Computed values

* CrRuPt4 [Pmmm, no. 47]: PBEsol calculated density 18.15 g/cc, decomposition energy ΔEd (compound minus competing phases) 37 meV atom⁻¹, density of states at the Fermi energy 1.03 per eV per atom
* Cu2MgZrS4 [I-4]: r2SCAN calculated density 3.73 g/cc, decomposition energy ΔEd (compound minus competing phases) 79 meV atom⁻¹, cohesive energy (E_coh) 4.49 eV atom⁻¹
* post-perovskite Fe2O3: r2SCAN+U calculated density 5.55 g/cc, decomposition energy ΔEd (compound minus competing phases) 176 meV atom⁻¹ [experimental value: Fe2O3 (hematite, R-3c): density = 5.1 g/cm³ (natural mineral)]
* ZnIn2SiN4 [Pc, no. 7]: r2SCAN calculated density 5.98 g/cc, decomposition energy ΔEd (compound minus competing phases) 160 meV atom⁻¹, cohesive energy (E_coh) 4.13 eV atom⁻¹
* BaLa2O4 [P2/m]: r2SCAN calculated density 5.35 g/cc, cohesive energy (E_coh) 6.28 eV atom⁻¹
* HfRu5Cu2 [P-6m2, no. 187]: r2SCAN calculated density 12.01 g/cc, decomposition energy ΔEd (compound minus competing phases) 222 meV atom⁻¹, cohesive energy (E_coh) 5.70 eV atom⁻¹, density of states at the Fermi energy 0.83 per eV per atom
* CrTiF8 [P-1]: r2SCAN+U+rVV10 calculated density 2.93 g/cc, decomposition energy ΔEd (compound minus competing phases) 11 meV atom⁻¹
* CuTiSbS4 [Pnma]: r2SCAN+rVV10 calculated density 4.21 g/cc, decomposition energy ΔEd (compound minus competing phases) 4 meV atom⁻¹, cohesive energy (E_coh) 4.30 eV atom⁻¹
* CrAl2 [Cmcm, no. 63]: r2SCAN calculated density 3.96 g/cc, cohesive energy (E_coh) 3.69 eV atom⁻¹, density of states at the Fermi energy 0.473 per eV per atom
* Cu3VO3 [P-3, no. 147]: r2SCAN+U calculated density 6.07 g/cc, decomposition energy ΔEd (compound minus competing phases) 90 meV atom⁻¹, density of states at the Fermi energy 0.09 per eV per atom
* Mn2TcO6 [P-31m]: r2SCAN calculated density 5.84 g/cc, cohesive energy (E_coh) 5.21 eV atom⁻¹
* Lu2Zn2O5 [Pca21, no. 29]: r2SCAN calculated density 8.18 g/cc, decomposition energy ΔEd (compound minus competing phases) 62 meV atom⁻¹, cohesive energy (E_coh) 5.68 eV atom⁻¹
* Ba9Nb5Mo7O36 [C2, no. 5]: PBEsol calculated density 6.43 g/cc, density of states at the Fermi energy 0.28 per eV per atom
* Cr2ZnGe [P63/mmc, no. 194]: r2SCAN calculated density 6.42 g/cc, cohesive energy (E_coh) 2.97 eV atom⁻¹, density of states at the Fermi energy 0.641 per eV per atom
* Cu2OsSbO6 [R-3, no. 148]: r2SCAN+U calculated density 8.28 g/cc, decomposition energy ΔEd (compound minus competing phases) 114 meV atom⁻¹
* KFeTe2 [I-42d]: r2SCAN+rVV10 calculated density 4.26 g/cc, decomposition energy ΔEd (compound minus competing phases) 84 meV atom⁻¹, cohesive energy (E_coh) 3.23 eV atom⁻¹
* NaIn4Ru3O14 [C2, no. 5]: r2SCAN calculated density 6.39 g/cc, decomposition energy ΔEd (compound minus competing phases) 15 meV atom⁻¹, cohesive energy (E_coh) 4.63 eV atom⁻¹
* SnSF2 [P21/m, no. 11]: r2SCAN+rVV10 calculated density 4.47 g/cc, cohesive energy (E_coh) 3.86 eV atom⁻¹
* CoRhBi [I-4m2, no. 119]: r2SCAN+rVV10 calculated density 10.71 g/cc, decomposition energy ΔEd (compound minus competing phases) 393 meV atom⁻¹, cohesive energy (E_coh) 4.19 eV atom⁻¹, density of states at the Fermi energy 0.75 per eV per atom
* Cu2Mg3MnV4O16 [C2/m, no. 12]: r2SCAN+U calculated density 4.10 g/cc, decomposition energy ΔEd (compound minus competing phases) 35 meV atom⁻¹
* YCu3CrTc3O12 [R-3, no. 148]: r2SCAN+U calculated density 6.52 g/cc, decomposition energy ΔEd (compound minus competing phases) 25 meV atom⁻¹
* ZrV2O4 [P4122, no. 91]: r2SCAN+U calculated density 5.25 g/cc, decomposition energy ΔEd (compound minus competing phases) 102 meV atom⁻¹
* LiAgSn2F10·2H2O [P1, no. 1]: r2SCAN calculated density 4.19 g/cc, decomposition energy ΔEd (compound minus competing phases) 20 meV atom⁻¹, cohesive energy (E_coh) 3.85 eV atom⁻¹
* Ni9Ge [P4/mmm]: r2SCAN calculated density 9.29 g/cc, decomposition energy ΔEd (compound minus competing phases) 17 meV atom⁻¹, cohesive energy (E_coh) 4.66 eV atom⁻¹, density of states at the Fermi energy 1.06 per eV per atom
* Zn2MoO5 [C2/m, no. 12]: r2SCAN calculated density 4.61 g/cc, decomposition energy ΔEd (compound minus competing phases) 38 meV atom⁻¹, cohesive energy (E_coh) 4.71 eV atom⁻¹
* Ag2NbO3 [P21/c, no. 14]: r2SCAN+rVV10 calculated density 7.53 g/cc, decomposition energy ΔEd (compound minus competing phases) 1 meV atom⁻¹, cohesive energy (E_coh) 5.38 eV atom⁻¹, density of states at the Fermi energy 0.06 per eV per atom
* Ca2VO4 [Pbca, no. 61]: r2SCAN+U calculated density 3.82 g/cc, decomposition energy ΔEd (compound minus competing phases) 14 meV atom⁻¹
* KBa2BiFe4O10 [P63mc, no. 186]: r2SCAN calculated density 5.25 g/cc, decomposition energy ΔEd (compound minus competing phases) 52 meV atom⁻¹, cohesive energy (E_coh) 4.99 eV atom⁻¹
* YPd4Ga3 [R3, no. 146]: r2SCAN calculated density 9.18 g/cc, decomposition energy ΔEd (compound minus competing phases) 78 meV atom⁻¹, cohesive energy (E_coh) 4.36 eV atom⁻¹, density of states at the Fermi energy 0.27 per eV per atom
* AuSn2SiAs3 [Pc, no. 7]: r2SCAN+rVV10 calculated density 7.06 g/cc, decomposition energy ΔEd (compound minus competing phases) 53 meV atom⁻¹, cohesive energy (E_coh) 3.60 eV atom⁻¹, density of states at the Fermi energy 0.21 per eV per atom
* Sn3SbAs [R-3m, no. 166]: r2SCAN+rVV10 calculated density 6.79 g/cc, decomposition energy ΔEd (compound minus competing phases) 20 meV atom⁻¹, cohesive energy (E_coh) 3.28 eV atom⁻¹, density of states at the Fermi energy 0.29 per eV per atom
* KNH2 [P21/m]: SCAN calculated density 1.78 g/cc [experimental value: density = 1.64 g/cm³ (298 K)]